We ran PBEsol on orthorhombic LaMgZn2 in Cmcm, no. 63 and found that its theoretical band-gap energy is 0.0 eV. As measured, LaMgZn2 (phase not stated) has a band gap of 0 eV (a metal, no gap).